DFT results

With DD-r2SCAN, we obtain for a Va_O center in orthorhombic HfO2 [Pca21] (energetically preferred configuration in each charge state) (remark: its two charges lie on unlike sites or axes; not checked against measurements) a trap level E_t − E_v (0/+1) of 4.35 eV, a linear pressure coefficient of ε(+1/0) − E_VBM of -6 meV/GPa and a pressure derivative of the (+1/0) level depth below the conduction-band minimum of 17 meV/GPa.

Calculations on a S_O center in monoclinic ZrO2 [P21/c] (O sublattice position coordinated by 3 Zr atoms, mean separation 2.09 Å, total spin magnetization 1 μB (charge state +3), 0 μB (charge state +2), metastable state of the +2 defect) with DFT-HSE06 (remark: it has rearranged away from the named sites; one charge is never the lowest (negative U)) yield a trap level E_t − E_v (+2/+3) of 1.07 eV and a trap depth E_c − E_t (+2/+3) of 4.22 eV.